{"compound": "NiAs-type MoN", "space_group": "P63/mmc", "method": "r2SCAN", "E_form [eV per atom]": -0.5, "experimental value": "MoN (phase not stated): formation enthalpy = -17 kcal/mol"}
{"compound": "Cu2MgSiSe4", "space_group": "I-42m", "method": "r2SCAN", "phonon thermal conductivity κ_ph in the direction where it is highest, from the Boltzmann equation with r2SCAN at 300 K [W/(m·K)]": 4.96}
{"compound": "Mn5O8", "space_group": "C2/m", "method": "r2SCAN", "E_form [eV per atom]": -2.1}
{"compound": "PdAu", "space_group": "I4_1/amd", "method": "r2SCAN", "density [g/cm³]": 15.57, "E_hull (compound itself excluded from the hull) [meV/atom]": -11, "E_coh [eV per atom]": 3.87, "Fermi-level density of states [per eV per atom]": 0.34}
{"compound": "Ba3Cr2S6", "space_group": "R-3c", "system": "temperature: 300", "method": "Boltzmann equation in the hybrid HSE06", "average phonon linewidth-to-frequency ratio at 300 K from the Boltzmann transport equation with HSE06 [%]": 2.30, "wave-like tunneling fraction of κ_L at 300 K from the Boltzmann transport equation with HSE06 [%]": 11.63}
{"compound": "HgBeSe2", "space_group": "I-42d", "method": "r2SCAN", "phonon thermal conductivity κ_ph in the direction where it is highest, from the Boltzmann equation with r2SCAN at 300 K [W/(m·K)]": 1.60}
{"compound": "Tm3Au3Sb4", "space_group": "I-43d", "method": "HSE06", "density [g/cm³]": 11.19, "E_hull (compound itself excluded from the hull) [meV/atom]": -57}
{"compound": "CsGa7", "space_group": "R-3m", "method": "r2SCAN", "phonon-limited resistivity along the most conductive direction at 300 K [μΩ·cm]": 70.13}